Task: estimate the r2SCAN shifted to the HSE06 gap result for triclinic Na1 O1 P1 S3 Zn1 (space group No. 1).
Answer: optical absorption edge at 1 μm⁻¹ (direct transitions only) 4.71 eV, theoretical absorption onset energy minus bandgap 0.30 eV, optical absorption edge at 10 μm⁻¹ (direct transitions only) 5.18 eV, direct contribution to the absorption coefficient at 589 nm 0.00 per μm and ideal solar conversion efficiency of a 0.5 micron thick PV cell without phonon-assisted absorption 0.0 %

Q: What does r2SCAN shifted to the HSE06 gap give for monoclinic Ca3 Cl3 N1 (space group No. 11)?
A: The optical absorption edge at 1 μm⁻¹ (direct transitions only) is 3.80 eV, the theoretical absorption onset energy minus bandgap is 0.04 eV, the optical absorption edge at 10 μm⁻¹ (direct transitions only) is 4.11 eV, the direct contribution to the absorption coefficient at 589 nm is 0.00 per μm and the ideal solar conversion efficiency of a 0.5 micron thick PV cell without phonon-assisted absorption is 0.3 %.

Task: estimate the r2SCAN+rVV10 shifted to the HSE06 gap result for orthorhombic Cl2 Na5 S4 Ta1 (space group No. 38).
Answer: optical absorption edge at 1 μm⁻¹ (direct transitions only) 3.67 eV, theoretical absorption onset energy minus bandgap 0.03 eV, optical absorption edge at 10 μm⁻¹ (direct transitions only) 4.07 eV, direct contribution to the absorption coefficient at 589 nm 0.00 per μm and ideal solar conversion efficiency of a 0.5 micron thick PV cell without phonon-assisted absorption 0.6 %

Q: What does r2SCAN+U shifted to the HSE06 gap give for KNa2CeI6 (space group R3)?
A: The optical absorption edge at 1 μm⁻¹ (direct transitions only) is 4.91 eV, the theoretical absorption onset energy minus bandgap is 0.60 eV, the optical absorption edge at 10 μm⁻¹ (direct transitions only) is 5.82 eV, the direct contribution to the absorption coefficient at 589 nm is 0.00 per μm and the ideal solar conversion efficiency of a 0.5 micron thick PV cell without phonon-assisted absorption is 0.0 %.